Calculated properties

Calculations on CsBiGeO4 in P21/m with r2SCAN yield a heat of formation of -1.7 eV per atom.
With r2SCAN, we obtain for Li2AgSnF8 in Cmmm, orthorhombic an occupation n_2p per F atom of 5.7 and a centre of gravity of the occupied F 2p states with respect to the top of the valence band of -3.13 eV.
With r2SCAN, we obtain for Zr5Ga2Bi in I4/mcm, tetragonal (remark: metallic, and in good metals electrons carry most of the heat) a Pugh ratio (K/G) of 1.83, a speed of longitudinal sound waves of 5.00 km/s, a speed of sound (transverse waves) of 2.81 km/s, a mean sound speed of 3.13 km/s, a Debye temperature θD of 336 K and a κ_min of 0.77 W m⁻¹ K⁻¹.
With r2SCAN, we obtain for Ru4ZnSi3 in P4/mmm, tetragonal an unsigned quadrupole coupling constant (QCC) of Zn of 1.10 MHz and a max. NQR freq. (Zn) of 0.329 MHz.
Calculations on Y6PtSe2S3 in C2/m, monoclinic with r2SCAN yield an average Bader volume of Y of 15.5 Å³, an average Bader volume of Pt of 34.7 Å³, an average Bader volume of Se of 30.9 Å³ and an average Bader volume of S of 28.0 Å³.
With r2SCAN, we obtain for AcAg4Cd2 in I4/mmm, tetragonal a heat of formation of -0.2 eV per atom.
Calculations on Na3Pa3UN8 in R-3m with r²SCAN shifted to the HSE06 gap yield a n(E ⊥ c) at 589 nm of 2.68 and an index of refraction along c at a wavelength of 589 nm of 2.13.
With r²SCAN+rVV10, we obtain for Cs2RbAcBr6 in P21/c, monoclinic a centre of gravity of the occupied Ac 5f states with respect to the top of the valence band of -0.38 eV, an occupation n_4p per Br atom of 5.6 and a centre of gravity of the occupied Br 4p states with respect to the top of the valence band of -0.56 eV.